Computed values

At the level of a mean-field microkinetic model on rev-vdW-DF2 (worse than guessing on published processes), thermal ALD of Cu on Cu(111) from [Cu(iPr-amd)]2, then CH3CH2I, then H2 (doses: 10 Pa for 2 s then 100 Pa for 10 s then 100 Pa for 10 s, with 5 s purges, iPr-amd: N,N'-diisopropylacetamidinate) (remark: this model missed its lab check; the precursor already loosens a ligand as it lands; the model has no sink for the precursor's carbon, so any that stays limits growth; unlimited, CVD-like growth from an endless supply of gas, with solid C favoured) shows a net Cu atom uptake per ALD cycle at 400 °C of 21000 atoms/nm².